With r²SCAN+rVV10, we obtain for a short-circuited Au(001)/KNbO$_{3}$(001)/Au(001) capacitor with a tetragonal P4mm film (film of 16 cation layers, bottom termination NbO$_{2}$, top termination KO, face-centred cubic Au electrodes matched to the film lattice, ideal abrupt interfaces, single-domain, P directed away from the bottom interface, planes numbered from the bottom interface) (remark: not checked against measurements) a density of states at the Fermi level in cation plane 1 of 0.024 per eV per cation, a density of states at the Fermi level in cation plane 2 of 0.00087 per eV per cation, a density of states at the Fermi level in cation plane 3 of 0.0022 per eV per cation, a density of states at the Fermi level in cation plane 4 of 1.6e-05 per eV per cation, a density of states at the Fermi level in cation plane 5 of 0.00017 per eV per cation and a density of states at the Fermi level in cation plane 6 of 7.3e-07 per eV per cation.

With r²SCAN+rVV10, we obtain for (0001)-oriented wurtzite-type AlN between Ru(0001) electrodes at zero bias (8 cation planes thick, hcp Ru strained to fit the film, abrupt single-domain model, with 1/3 H added for each outermost cation at its top interface, polarized away from the top interface, planes counted from the interface that the polarization points away from) (remark: not checked against measurements) a density of states at the Fermi level in cation plane 1 of 0.0074 per eV per cation, a density of states at the Fermi level in cation plane 2 of 0.00059 per eV per cation, a density of states at the Fermi level in cation plane 3 of 6.6e-05 per eV per cation, a density of states at the Fermi level in cation plane 4 of 1.4e-05 per eV per cation, a density of states at the Fermi level in cation plane 5 of 2.8e-05 per eV per cation and a density of states at the Fermi level in cation plane 6 of 0.00036 per eV per cation.

With r²SCAN+rVV10, we obtain for an MFM capacitor at V = 0 (film: Pca21 Hf$_{0.5}$Zr$_{0.5}$O$_{2}$ (001), both electrodes: RuO$_{2}$ (100) with O termination) (8 cation planes thick, ordered alloy, rutile RuO2 strained to fit the film, abrupt single-domain model, polarization counted from cubic fluorite, with 1 O added for each outermost cation at its top interface, polarized away from the top interface, planes counted from the interface that the polarization points away from) (remark: not checked against measurements) a density of states at the Fermi level in cation plane 1 of 0.036 per eV per cation, a density of states at the Fermi level in cation plane 2 of 0.0028 per eV per cation, a density of states at the Fermi level in cation plane 3 of 0.00032 per eV per cation, a density of states at the Fermi level in cation plane 4 of 2.6e-05 per eV per cation, a density of states at the Fermi level in cation plane 5 of 1.6e-05 per eV per cation and a density of states at the Fermi level in cation plane 6 of 0.00016 per eV per cation.

Calculations on a shorted capacitor of polar (Pca21) Hf0.5Zr0.5O2 (001) between Mo(110) electrodes (8 cation planes thick, ordered alloy, bcc Mo strained to fit the film, abrupt single-domain model, polarization counted from cubic fluorite, with Zn in place of all the outermost cations and 1 O removed for each outermost cation at its top interface, polarized toward the top interface, planes counted from the interface that the polarization points away from) with r²SCAN+rVV10 (remark: not checked against measurements; the film became distorted at an interface) yield a density of states at the Fermi level in cation plane 1 of 0.087 per eV per cation, a density of states at the Fermi level in cation plane 2 of 0.0051 per eV per cation, a density of states at the Fermi level in cation plane 3 of 0.00025 per eV per cation, a density of states at the Fermi level in cation plane 4 of 2.5e-05 per eV per cation, a density of states at the Fermi level in cation plane 5 of 7.9e-05 per eV per cation and a density of states at the Fermi level in cation plane 6 of 0.00095 per eV per cation.

With r²SCAN+rVV10, we obtain for the MoSi$_{2}$(110)/wz-Al$_{0.86}$B$_{0.14}$N(0001)/MoSi$_{2}$(110) stack in short circuit (8 cation planes thick, ordered alloy with zigzag chains of the rarer cation, tetragonal MoSi2 strained to fit the film, abrupt single-domain model, planes counted from the interface that the polarization points away from) (remark: not checked against measurements; an electrode reconstructed) a density of states at the Fermi level in cation plane 1 of 0.0021 per eV per cation, a density of states at the Fermi level in cation plane 2 of 0.00023 per eV per cation, a density of states at the Fermi level in cation plane 3 of 2.8e-05 per eV per cation, a density of states at the Fermi level in cation plane 4 of 7.7e-06 per eV per cation, a density of states at the Fermi level in cation plane 5 of 3e-05 per eV per cation and a density of states at the Fermi level in cation plane 6 of 0.00040 per eV per cation.

With r²SCAN+rVV10, we obtain for an MFM capacitor at V = 0 (film: Pca21 HfO$_{2}$ (001), both electrodes: TiN (111) with Ti termination) (8 cation planes thick, rock-salt TiN strained to fit the film, abrupt single-domain model, polarization counted from cubic fluorite, with 1/2 O added and 1/2 H added for each outermost cation at its top interface, polarized toward the top interface, planes counted from the interface that the polarization points away from) (remark: not checked against measurements) a density of states at the Fermi level in cation plane 1 of 0.24 per eV per cation, a density of states at the Fermi level in cation plane 2 of 0.010 per eV per cation, a density of states at the Fermi level in cation plane 3 of 0.0012 per eV per cation, a density of states at the Fermi level in cation plane 4 of 0.00010 per eV per cation, a density of states at the Fermi level in cation plane 5 of 7.1e-05 per eV per cation and a density of states at the Fermi level in cation plane 6 of 0.00072 per eV per cation.

Calculations on an MFM capacitor at V = 0 (film: Pca21 Hf$_{0.5}$Zr$_{0.5}$O$_{2}$ (001), both electrodes: TiN (111) with Ti termination) (8 cation planes thick, ordered alloy, rock-salt TiN strained to fit the film, abrupt single-domain model, polarization counted from cubic fluorite, with 1/2 O added and 1/2 H added for each outermost cation at its top interface, polarized toward the top interface, planes counted from the interface that the polarization points away from) with r²SCAN+rVV10 (remark: not checked against measurements) yield a density of states at the Fermi level in cation plane 1 of 0.23 per eV per cation, a density of states at the Fermi level in cation plane 2 of 0.012 per eV per cation, a density of states at the Fermi level in cation plane 3 of 0.0015 per eV per cation, a density of states at the Fermi level in cation plane 4 of 0.00016 per eV per cation, a density of states at the Fermi level in cation plane 5 of 0.00021 per eV per cation and a density of states at the Fermi level in cation plane 6 of 0.0027 per eV per cation.

Calculations on a shorted capacitor of wurtzite Al0.67Sc0.33N (0001) between Ti-ended TiN(111) electrodes (8 cation planes thick, ordered alloy with zigzag chains of the rarer cation, rock-salt TiN strained to fit the film, single domain, with Y in place of all the outermost cations at its top interface, polarized away from the top interface, planes counted from the interface that the polarization points away from) with r²SCAN+rVV10 (remark: not checked against measurements; the electrode is strained by up to 5.6%) yield a density of states at the Fermi level in cation plane 1 of 0.34 per eV per cation, a density of states at the Fermi level in cation plane 2 of 0.078 per eV per cation, a density of states at the Fermi level in cation plane 3 of 0.014 per eV per cation, a density of states at the Fermi level in cation plane 4 of 0.0024 per eV per cation, a density of states at the Fermi level in cation plane 5 of 0.00046 per eV per cation and a density of states at the Fermi level in cation plane 6 of 0.00087 per eV per cation.